Simulation summary

HfZr7C5N3 (Cm) | PBE (remark: doubtful: it includes the strain energy of another functional's geometry) | energy of mixing ΔE_mix (reference states: HfZr7N8 and HfZr7C8, both in space group C2/m): -49.53 meV per atom